formula  system  theory  remark  result
single H2 molecule + free-standing monolayer 1H-MoTe2 with one V_Te in the top plane  in its physisorption well on the upper side  r2SCAN+rVV10  the molecule can also react with the sheet  maximum atomic displacement Δr_max within the membrane 0.00 angstrom; net magnetic moment 0.00 μ_B
one O2 molecule on free-standing monolayer 1H-MoS2 with a vacancy of one Mo and three of its S neighbours (cut from the upper face)  dissociated and chemisorbed  r2SCAN+rVV10  the defect has reconstructed, with an atom moved to another site; one such state, which may not be the lowest  maximum atomic displacement Δr_max within the membrane 0.71 angstrom; net magnetic moment 0.00 μ_B; size of the largest atomic magnetic moment antiparallel to the main moment, integrated over its PAW sphere 0.45 μ_B; largest on-site moment in the PAW sphere, magnitude 0.52 μ_B